With r2SCAN, we obtain for UTiNb2O10 (space group Fddd) an average on-site IFC (U) of 681 N/m, an average on-site IFC (Ti) of 302 N/m, an average on-site IFC (Nb) of 580 N/m and an average on-site IFC (O) of 230 N/m. Calculations on Ag₂PdF₅ (space group C2/c) with r2SCAN yield an average on-site IFC (Ag) of 53 N/m, an average on-site IFC (Pd) of 499 N/m and an average on-site IFC (F) of 99 N/m.